| formula | space group | system | method | remark | volume [Å³/atom] |
|---|---|---|---|---|---|
| SnSi3C2Ge2 | Pm | - | GFN1-xTB (tight binding) | doubtful: it relaxed to a cell whose proportions differ from the given one's by over 8% | 15.9 |
| Sr2AlTaO6 (strontium aluminum tantalum oxide) | C2/m, no. 12 | - | DFT-PBEsol | - | 11.8 |
| AlBN2 | R3m, no. 160 | - | DFT-PBE | - | 8.3 |
| PbZnSSe | P3m1, no. 156 | - | PET-MAD-S 1.6 (machine-learned potential) | - | 27.4 |
| Hf3ZrN4 (hafnium zirconium nitride) | Imm2, no. 44 | - | PET-OMat-S (machine-learned potential) | - | 11.8 |
| Sr2HfTiO6 (strontium hafnium titanium oxide) | Amm2, no. 38 | -0.75% equibiaxial strain in (001) | DFT (LDA) | - | 12.5 |
| Mo2Ru3 | P-3m1 | at 5 GPa | SevenNet-0 (machine-learned potential) | - | 14.6 |
| intermetallic Au3Cu5Sn8 | Pm, no. 6 | ε_[001] = +3%, uniaxial | DFT-PBEsol | - | 20.1 |